{"compound": "ordered ScAgAl₀.₅Ga₀.₅", "space_group": "Amm2, orthorhombic", "method": "optPBE-vdW", "remark": "doubtful: the cell and its end members may not have kept one structure", "energy relative to the composition-weighted average of ScAgGa and ScAgAl in their P6̄m2 forms [meV per atom]": -0.410}
{"compound": "ordered ScAgAl₀.₇₅Ga₀.₂₅", "space_group": "Imm2, orthorhombic", "method": "r2SCAN", "remark": "doubtful: the cell and its end members may not have kept one structure", "energy relative to the composition-weighted average of ScAgGa and ScAgAl in their P6̄m2 forms [meV per atom]": -1.375}